Task: estimate the Boltzmann equation in PET-MAD, on a structure that the potential relaxed and DFT didn't result for Y4Al2O9 (space group P21/c) (temperature: 300).
Answer: off-diagonal share of the lattice thermal conductivity at 300 K in an MLIP-based BTE calculation 22.15 %, relative contribution of four-phonon processes to the scattering of heat-carrying modes at 300 K, from the Boltzmann transport equation with a machine-learned potential 5.5 %, MFP below which phonons contribute 50% of κ_lat at 300 K (ML potential, BTE) 43.9 nm, a-axis lattice thermal conductivity at 300 K (BTE, machine-learned potential) 3.80 W/m·K, lattice contribution to the thermal conductivity along b at 300 K (Boltzmann transport, ML interatomic potential) 2.55 W/m·K and c-axis lattice thermal conductivity at 300 K from the Boltzmann transport equation with a machine-learned potential 3.01 W/m·K

Task: estimate the a fit to the RPA's screening (on r²SCAN's bands) result for AlSrH₅ (space group P2₁2₁2₁).
Answer: screening parameter μ 1.24 Å⁻¹

Q: What does r²SCAN's bands fitted to HSE06's (with spin-orbit coupling) give for TlBiS₂ (thallium bismuth sulfide) (space group R3̄m) (temperature: 600, bands: hse06, carriers: electrons, doping: 19)?
A: The electronic band gap used (HSE06 hybrid functional, spin-orbit effects included) is 0.27 eV.

Task: estimate the r²SCAN+rVV10 result for Tl₂SiTe₄ (space group P2₁/c).
Answer: modulus of elasticity in shear 9 GPa and modulus of elasticity 23 GPa

Q: What does DFT-r2SCAN give for Sc2Si4O11 (space group C2/c)?
A: The net magnetic moment μ is 0.0 Bohr magnetons per atom.

Task: estimate the DFT-r2SCAN result for Cu3S4 (space group Fd-3m).
Answer: net magnetic moment μ 0.0 Bohr magnetons per atom

Q: What does G₀W₀@r²SCAN give for BeB₂C₄ (space group Cm)?
A: The G0W0 Fermi surface complexity factor for electrons is 1.6, the G₀W₀ conduction-band effective mass in the light-mass direction is 0.17 mₑ, the electron effective mass m* from one-shot GW along the axis of largest mass is 1.29 mₑ, the assured electron complexity factor (G0W0) is 1.6 and the assured electron density-of-states effective mass (G0W0) is 0.41 mₑ.

Q: What does r²SCAN+U with independent particles and HSE06's gap, at long wavelengths give for FeF₄ (iron tetrafluoride) (space group Fdd2) (gap: HSE06, wavelength: 193, thickness: 500)?
A: The independent-particle refractive index in the long-wavelength limit is 1.81 and the static birefringence Δn (IPA) is 0.163.